{"formula": "Cu4Ga2MnSc", "sg": "#123", "xc": "DFT-r2SCAN", "saturation magnetization [T]": 0.41, "spin polarization P at the Fermi energy [%]": -17}
{"formula": "Pt3Y4Zn", "sg": "#25", "xc": "DFT-r2SCAN", "free-carrier plasma frequency [eV]": 3.59, "RMS Fermi velocity [×10⁵ m/s]": 4.48, "resistivity–mean free path product (ρλ) [×10⁻¹⁶ Ω m²]": 18.6, "smallest intraband plasma frequency [eV]": 2.38, "ω_p,max [eV]": 4.11, "best-axis ρλ [×10⁻¹⁶ Ω m²]": 13.7}
{"formula": "C10H22Cl2CuN2O8S2", "sg": "#2", "xc": "r2SCAN+rVV10 shifted to the HSE06 gap", "refractive index at 589 nm for light polarized at 24° to b": 1.66, "refractive index for 589 nm light polarised at an angle of 45° to the a-axis": 1.74, "n(589 nm) at 26° from c": 1.76}
{"formula": "Au4La3Sr", "sg": "#123", "xc": "DFT-r2SCAN", "La 5d electron count per atom (filled states)": 2.3, "occupied La 5d band centre relative to E_F [eV]": -2.36, "La 4f electron count per atom (filled states)": 0.2, "occupied La 4f band centre relative to E_F [eV]": -2.13, "Au 5d electron count per atom (filled states)": 9.6, "occupied Au 5d band centre relative to E_F [eV]": -4.78}
{"formula": "La2NiPaS5", "sg": "#36", "xc": "DFT-r2SCAN", "g(E_F) [per eV per atom]": 0.14}
{"formula": "AsBaPd2Sn", "sg": "#129", "xc": "DFT-r2SCAN", "hyperbolic bandwidth [eV]": 0.00, "mean interband ε″ (800–2500 nm)": 26}
{"formula": "NiTi3S6", "sg": "R-3", "xc": "DFT-r2SCAN", "free-carrier plasma frequency [eV]": 2.03, "RMS Fermi velocity [×10⁵ m/s]": 2.51, "resistivity–mean free path product (ρλ) [×10⁻¹⁶ Ω m²]": 31.9, "smallest intraband plasma frequency [eV]": 1.65, "ω_p,max [eV]": 2.20, "best-axis ρλ [×10⁻¹⁶ Ω m²]": 28.0}
{"formula": "FeRhTa2", "sg": "#123", "xc": "DFT-r2SCAN", "interband contribution to ε_2 at 3 eV": 18, "interband contribution to ε_2 at 5 eV": 14}